| Compound | Space group | Case | Method | Remark | ΔEf [eV] |
|---|---|---|---|---|---|
| Y5InAl2 | Fmmm | neutral Y vacancy (9-fold site), 32-atom cell, from the pure elements | DFT-HSE06 | doubtful: it includes the strain energy of another functional's geometry | 2.58 |
| MgRhGa | P31m, No. 157 | neutral vacancy on the Ga sublattice (V_Ga), 27-site supercell, all Δμ = 0 relative to the elemental phases | BLYP | doubtful: it includes the strain energy of another functional's geometry | 0.64 |
| SrLaSi4 | I-4m2, No. 119 | neutral interstitial Sr (Sr_i), 30-site supercell, all Δμ = 0 relative to the elemental phases | vdW-DF3-opt2 | doubtful: it includes the strain energy of another functional's geometry | 4.24 |
| YRh2Sn | P4/mmm, No. 123 | neutral vacancy on the Sn sublattice (V_Sn), 32-site supercell, all Δμ = 0 relative to the elemental phases | DFT-HSE06 | doubtful: it includes the strain energy of another functional's geometry | 1.40 |
| CaCu2Zn3 | P6/mmm, No. 191 | neutral Zn-on-Cu antisite (Zn_Cu), 36-site supercell, all Δμ = 0 relative to the elemental phases | PET-OMat-S (machine-learned potential) | - | 0.00 |
| MgY3Ni8 | Cm | neutral Ni vacancy (site 2 of 4), 36-atom cell, from the pure elements | DFT-PBEsol | doubtful: it relaxed to a cell whose proportions differ from the given one's by over 8% | 2.05 |
| Y4Ru3Rh | P4/mmm, No. 123 | neutral vacancy on the Ru sublattice (V_Ru) (site 1 of 3), 32-site supercell, all Δμ = 0 relative to the elemental phases | DFT-HSE06 | doubtful: it includes the strain energy of another functional's geometry | 1.21 |
| Hf2Ge | P-62m, No. 189 | neutral vacancy on the Hf sublattice (V_Hf) (11-fold site), 27-site supercell, μ_Ge at the Ge-rich limit | PET-OMat-S (machine-learned potential) | - | 2.06 |
| MnPt3O6 | Cmmm | neutral O interstitial, 30-atom cell, from the pure elements | r2SCAN+rVV10 | not the ground state | 2.49 |
| Zr5N2 | P-1, No. 2 | neutral vacancy on the Zr sublattice (V_Zr) (site 1 of 3), 28-site supercell, μ_N at the N-rich limit | MACE-MPA-0 (machine-learned potential) | - | 1.58 |
| BaSr2ZnF8 | P2/m, No. 10 | neutral vacancy on the Sr sublattice (V_Sr), 36-site supercell, all Δμ = 0 relative to the elemental phases | DFT-PBEsol | - | 12.17 |
| Si2CGe | Pmc21, No. 26 | neutral vacancy on the Si sublattice (V_Si) (site 2 of 4), 32-site supercell, all Δμ = 0 relative to the elemental phases | DFT-PBEsol | - | 1.62 |
| CaPS3 | - | neutral P vacancy in a sheet, 40-atom cell, from the pure elements | PET-OMat-S+D3(BJ) (machine-learned potential) | - | 3.17 |
| K2NbCl6 (potassium hexachloroniobate(IV)) | P-3m1, No. 164 | neutral interstitial Nb (Nb_i), 27-site supercell, all Δμ = 0 relative to the elemental phases | rVV10 | - | 0.51 |
| Ga6As5Sb | Pmm2, No. 25 | neutral Sb-on-As antisite (Sb_As) (site 2 of 3), 24-site supercell, all Δμ = 0 relative to the elemental phases | DFT-HSE06 | doubtful: it includes the strain energy of another functional's geometry | 0.70 |
| Ti2FeIr | P4/mmm, No. 123 | neutral vacancy on the Fe sublattice (V_Fe), 32-site supercell, all Δμ = 0 relative to the elemental phases | DFT-r2SCAN | - | 1.39 |